According to r2SCAN+rVV10, a neutral F interstitial in CsRbNi2Cl6 (P-6m2) (30-atom cell, from the pure elements) (remark: doubtful: it includes the strain energy of another functional's geometry) has an E_f of -0.4 eV.
At the DFT (PBE) level, the point defect Ge_Si^× (site 6 of 6) in ordered Si0.5Ge0.5 (P1) (Ge-rich limit, 48-atom supercell) shows an E_f of 0.1 eV.
According to MACE-MPA-0 (machine-learned potential), the point defect V_S^× (site 1 of 4) in Mo3ReS8 (Pmm2) (vs. pure elements, 24 atoms/cell) (remark: doubtful: it includes the strain energy of another functional's geometry) has an E_f of 2.3 eV.
At the SevenNet-0 (machine-learned potential) level, the point defect V_N^× (site 3 of 6) in Al5GaN6 (Cm) (vs. pure elements, 36 atoms/cell) shows an E_f of 6.1 eV.